DFT results

| crystal | symmetry | method | calculated bandgap energy [eV] | lab value |
|---|---|---|---|---|
| SnGaBi2Te6 | R-3m | r2SCAN+rVV10 | 0.00 | - |
| disodium tellurate | Pbcn | DFT-HSE06 | 3.94 | - |
| aluminum orthophosphate | I-4 | DFT-HSE06 | 7.35 | AlPO4 (phase not stated): optical gap 8.1 eV |
| Zr3TlF13 | P-3m1 | r2SCAN+rVV10 | 5.09 | - |